First-principles data

Within r²SCAN+SOC, Ga3NAsSb [Imm2] is found to have a density of states within about 0.2 eV of the Fermi energy of 0.176 states/eV per atom.
Within r²SCAN, TaCo3(0001) surface [P6_3/mmc] (6.2 Å slab) is found to have an electron work function of 4.8 eV.
CsHg2GaSe4(100) surface [I222] (13.3 Å slab) was studied in LDA, where its VBM depth below vacuum equals 5.2 eV.
Within GGA-PBEsol, the point defect Sr(Pb) in β-lead dioxide (substituted fraction x = 1/8) (remark: doubtful: the moment doesn't fit the electron count, so bands are partly filled on this k-mesh) is found to have a total magnetization of the cell of 1.299 Bohr magnetons and a largest local spin magnetic moment μ_spin of 0.196 Bohr magnetons.
Within r²SCAN, HfTiRh2Si2 [Pmn2_1] is found to have an enthalpy of formation of -1.1 eV per atom.
TaRu2(101) surface [I4_1/amd] (7.6 Å slab) was studied in HSE (remark: doubtful: it includes the strain energy of another functional's geometry), where its specific surface energy equals 3.1 J/m².
Within GGA-PBEsol, NbPtAu(010) surface [Cmcm] (14.9 Å slab) is found to have a density of states within about 0.2 eV of the Fermi energy of 0.661 states/eV per atom.
Ta2Se8ICl [P1] was studied in LDA, where its calculated energy band gap equals 0.0 eV.
Within optPBE-vdW, Ir2Co(001) surface [C2/m] (12.0 Å slab) is found to have an electron work function of 5.4 eV.
Within r²SCAN, Rh8Cu [I4/mmm] is found to have a density of states within about 0.2 eV of the Fermi energy of 1.634 states/eV per atom.
Ta2MoPd [P4/mmm] was studied in GGA-PBEsol, where its c13 equals 177.9 GPa, its c33 equals 303.4 GPa, its c44 equals 79.63 GPa, its ν_VRH equals 0.352, its speed of sound (longitudinal, polycrystalline) equals 4.803 km s⁻¹ and its polycrystalline transverse sound velocity equals 2.293 km s⁻¹.
Within BEEF-vdW, the point defect N(i)⁰ in ZrIrPt2 [P4/mmm] (calculated in a cell of 32 atoms) is found to have a density of states within about 0.4 eV of the Fermi energy of 0.506 states/eV per atom.
TlCdSb(010) surface [Pnma] (7.4 Å slab) was studied in vdW-DF-C09, where its calculated Eg^dir equals 0.516 eV.
Within r²SCAN+SOC, the (100) surface of Rh8Sn [I4/mmm] (8.1 Å film) is found to have a specific surface energy of 2.4 J/m².
Within HSEsol, the point defect Fe(Nb) in TaNbMo2S8 [Pmm2] (substituted fraction x = 1/4) is found to have a density of states within about 0.4 eV of the Fermi energy of 0.166 states/eV per atom.
A thin film exposing the (110) face of HfPd2Sn (~9 Å thick, outermost Hf replaced by Mg) was studied in GGA-PBEsol, where its density of states within about 0.2 eV of the Fermi energy equals 0.545 states/eV per atom.
Within r²SCAN+SOC, the point defect Cd(In) in HfPdAgIn [F-43m] (substituted fraction x = 1/8) (remark: doubtful) is found to have an energy of substitution of 0.4 eV.
A (11-20) slab of kotulskite (palladium monotelluride) (8.3 Å slab) was studied in r²SCAN, where its specific surface energy equals 0.5 J/m².
Within MACE-MPA-0 (machine-learned potential), Tl2In2ZrTe4 [P-1] is found to have a mean atomic volume of 34 Å3/atom.
The point defect Ga(Au) (site 2 of 4) in Au4AgCu2Sn5 [P3m1] (substituted fraction x = 1/12) was studied in LDA (remark: doubtful: it includes the strain energy of another functional's geometry), where its energy of substitution equals 0.3 eV.
Within HSE, the (010) surface of Cd2STe [Pmc21] (15.0 Å film) is found to have a specific surface energy of 0.2 J/m².
A thin film exposing the (101) face of Ag2In (~8 Å slab cut parallel to the {610} planes of the cubic parent structure) was studied in HSE, where its electron work function equals 4.2 eV.
The (001) surface of CsAuTeSe2 [C2/c] (3.6 Å film) was studied in r²SCAN, where its VBM depth below vacuum equals 5.0 eV.
The point defect V(Mn)⁰ in Mg2CrMn3S8 [R-3m] (28-atom host supercell, chemical potentials taken from the elemental phases) was studied in PET-OMat-S (machine-learned potential), where its defect formation energy equals 2.5 eV.
Within GGA-PBEsol, Cu2ZnSiSSe3(010) surface [Cm] (7.7 Å slab) is found to have a VBM depth below vacuum of 5.4 eV.
Ca3S5O [Imm2] was studied in MACE-MPA-0 (machine-learned potential), where its enthalpy of formation equals -1.5 eV per atom.
Within r²SCAN, a (100) slab of Li2PtF6 (lithium hexafluoroplatinate(IV)) [P4_2/mnm] (9.3 Å slab) is found to have a VBM depth below vacuum of 8.0 eV.
A (11-20) slab of CdSnO3 (cadmium metastannate) [R3c] (11.1 Å slab) was studied in r²SCAN+D3(BJ)-ATM, where its conduction band minimum below the vacuum level equals 5.4 eV.
Within LDA, SnGeSeTe(010) surface [R3m] (4.2 Å slab) is found to have a VBM depth below vacuum of 4.9 eV.
V8Al [I4/mmm] was studied in MACE-MPA-0 (machine-learned potential), where its enthalpy of formation equals -0.1 eV per atom.
Re substituting for Pd in L12 Pd3Sn [Pm-3m] (1 in 24) was studied in CAM-B3LYP (remark: doubtful: the run may have ended in a false, metastable or unconverged electronic or spin state), where its total magnetization of the cell equals 0.250 Bohr magnetons and its largest local spin magnetic moment μ_spin equals 0.086 Bohr magnetons.
Tl2WCl4Br2 [C2/m] was studied in GGA-PBEsol, where its density of states within about 0.4 eV of the Fermi energy equals 0.763 states/eV per atom.